Q: What does transition-state theory on r²SCAN+rVV10 (no better than guessing on published processes) give for the initial uptake of methoxo(methyl)bis(methylcyclopentadienyl)hafnium after the inhibitor butanethiol (100 Pa; a layer with a one-molecule gap in each cell wherever it stays) on clean copper (111) versus OH-terminated amorphous SiO2 (4.1 OH/nm²) (precursor pressure of 10 Pa) (remark: this method missed its lab check on sticking probabilities; first steps on ideal surfaces, not a film's selectivity; one patch of a glass that a learned potential made; the reference surface relaxed to a lower form; the slab has a lower form; this approach missed its lab check on selectivity; uptake on Cu(111) is rough)?
A: The log10 of the Cu(111)/SiO2 uptake rate ratio at 150 °C is -37.8 and the log10 of the Cu(111)/SiO2 uptake rate ratio at 250 °C is -31.7.

Q: What does ωB97M-V//ωB97X-D3(BJ) give for the polar dissociation of an isolated FeBr2(CO) molecule to FeBr2⁻ and CO⁺ by electron impact (remark: not checked against measurements)?
A: The thermochemical threshold at 0 K is 12.44 eV.

Task: estimate the ωB97M-V/SMD//B3LYP-D4 result for aq. H2O2 oxidation of In(OH)2(H2O)-PH2 (In-P bond, InP cluster model) (3 additional explicit water molecules, 1 M etchant, stepwise oxidation) (remark: this method missed its lab check; includes the metal's uptake of water; the metal may hold too few waters).
Answer: electronic energy of the fourth transition state relative to the separated reactants (In-O forms) -379.1 kJ/mol, electronic energy of the fourth intermediate relative to the separated reactants (with the bond whole and a new group other than water on the metal after the oxidant has split) -395.2 kJ/mol, electronic energy of the fifth transition state relative to the separated reactants (2 H transfers) -356.8 kJ/mol, electronic energy of the fifth intermediate relative to the separated reactants (with the bond whole and a new group other than water on the metal after the oxidant has split) -364.0 kJ/mol, electronic energy of the sixth transition state relative to the separated reactants (In-P breaks) -342.9 kJ/mol and electronic energy of the exit-channel complex relative to the separated-reactant asymptote -409.5 kJ mol⁻¹

Task: estimate the r²SCAN on r²SCAN+rVV10 geometries result for a vacuum-separated ZrO2 (112) slab containing 8 cation planes and constructed from the tetragonal structure (space group P42/nmc) (indexing cell 3.6 Å × 3.6 Å × 5.2 Å, HCl uptake of 3 per 37 Å² per side) (remark: not checked against measurements).
Answer: polymorph energy of the bulk from which the slab was cut, measured from the monoclinic (P21/c) bulk 79.8 meV per cation

Q: What does HSE06 + transition-state theory with a kT/h prefactor give for oxygen vacancy near the a-HfO2/a-SiO2 interface (1.5 Å into the amorphous SiO2 from interface 1, total charge +2, reaction: H in the O vacancy + H on a nearby anion → the vacancy + H2) (remark: one path at one site in one model; more than one step, with one saddle converged; not checked against measurements)?
A: The log10(k_rev/s⁻¹) with zero-point energy correction at 125 °C is -4.7 and the log10(k_rev/s⁻¹) with zero-point energy correction at 400 °C is 2.7.

Task: estimate the transition-state theory on optB88-vdW//r²SCAN+rVV10 result for tricarbonyl(trimethylenemethane)ruthenium adsorbed on a full inhibitor layer of acetic acid (bound by AcOH → C2H3O* + O* + ½ H2; 3.9 per nm²) on bare molybdenum(110) (supercell area 1.54 nm², p_gas = 10 Pa) (remark: not checked against measurements; the inhibitors move aside, over an unknown barrier; with estimated vibrations).
Answer: log10 of the equilibrium fractional coverage of the molecular (non-dissociated) precursor state at 250 °C, ignoring its reactions -8.4

Task: estimate the r²SCAN+rVV10 result for the reaction Ge2H6(g) → GeH3* + GeH3* (dissociative adsorption; the two halves go to facing atoms of two dimer rows) at whichever two nearby dimer atoms give the lowest path (bare Si and bare Si) on 2×1-reconstructed clean Si(001) (surface cell area 2.36 nm²) (remark: a state with two lone dangling bonds may have a lower, spin-polarized form).
Answer: interatomic distance of the shorter of the two new Ge-Si bonds after the reaction 2.38 Å and final-state Ge–Si bond length (longer of the two bonds formed) 2.38 Å

Task: estimate the r²SCAN+rVV10 result for Sc-doped, O-deficient Pca2_1 HfO2 with Sc on 6.25% of cation sites and O vacancies on 1.56% (charge-compensating) plus 1.56% (uncompensated) of the O sites (stress-free, Hf30Sc2O62 SQS supercell, one configuration) (remark: not checked against measurements).
Answer: computed E_gap (counting any defect levels) 1.74 eV

Q: What does HSE06 give for an N vacancy near the interface of pseudomorphic Al0.25Ga0.75N on GaN(0001) (1.0 Å into the Al0.25Ga0.75N from interface 1, the Ga face, (0001), of GaN against Al0.25Ga0.75N, at a site bonded to 4 Ga) (remark: one site in one model)?
A: The total spin moment in charge state +1 is 0.00 Bohr magnetons and the smallest Ga-Ga interatomic distance across the vacant site (charge state +1) is 3.21 Å.

Task: estimate the HSE06 on r²SCAN geometries result for an O atom (neighbours Zn at 1.86 Å (which has 4 O), Zn at 1.90 Å (4 O), Zn at 1.93 Å (4 O); 2.78 Å from the defect) at an O vacancy holding one H (charge -1; as H on metal; the missing O was bonded to 4 Zn; nearest metals Zn at 1.8 Å, Zn at 1.8 Å, Zn at 2.2 Å, Zn at 2.7 Å and Zn at 3.3 Å) in amorphous Ga-Zn oxide (Ga:Zn = 1:5) (remark: such values missed their lab check; a learned potential made the glass; metals trap two of the electrons, and in HSE06 such forms are almost never as stable as charge +1).
Answer: oxygen-17 quadrupolar coupling C_Q 4.22 MHz and asymmetry parameter η of the electric field gradient tensor 0.43

Q: What does rev-vdW-DF2 give for Ta(NH)Cl* → Ta(HCl)N* on the N-terminated ε-TaN(10-11) surface (remark: this method puts whole depositions too far uphill)?
A: The reaction energy at infinite separation of the adsorbed species is 2.36 eV.

Task: estimate the LAK on r²SCAN geometries result for an O atom (bonded to 2 Ga and 1 Zn; 2.61 Å from the defect) at an O vacancy holding one H (charge +1; as H on metal; the missing O was bonded to 3 In and 1 Ga; nearest metals Ga at 1.9 Å, In at 2.2 Å, In at 2.4 Å, In at 2.5 Å and Ga at 3.4 Å) in amorphous 2:1:2 indium-gallium-zinc oxide (remark: such values missed their lab check; a learned potential made the glass).
Answer: oxygen-17 quadrupolar coupling C_Q 3.90 MHz